ωB97M-V//ωB97X-D3(BJ) predicts that gaseous SnMe3(OiPr) (name: isopropoxotrimethyltin) (remark: the ion is at best metastable) has a proportion of the additional electron's orbital in the relaxed negative ion not described by the free atoms' occupied shells of 6 % and an RMS orbital radius of the additional electron in the relaxed negative ion of 2.2 Å. ωB97M-V//ωB97X-D3(BJ) predicts that gaseous Al(SiMe3)Cl (name: chloro(trimethylsilyl)aluminium) has a proportion of the additional electron's orbital in the relaxed negative ion not described by the free atoms' occupied shells of 6 % and an RMS orbital radius of the additional electron in the relaxed negative ion of 2.3 Å. ωB97M-V//ωB97X-D3(BJ) predicts that gaseous TaF5(NCMe) (name: (acetonitrile)pentafluorotantalum) has a proportion of the additional electron's orbital in the relaxed negative ion not described by the free atoms' occupied shells of 6 % and an RMS orbital radius of the additional electron in the relaxed negative ion of 1.9 Å. ωB97M-V//ωB97X-D3(BJ) gives gaseous SnMe3(NMe2) (name: (dimethylamido)trimethyltin) (remark: the ion is at best metastable) a proportion of the additional electron's orbital in the relaxed negative ion not described by the free atoms' occupied shells of 7 % and an RMS orbital radius of the additional electron in the relaxed negative ion of 2.4 Å.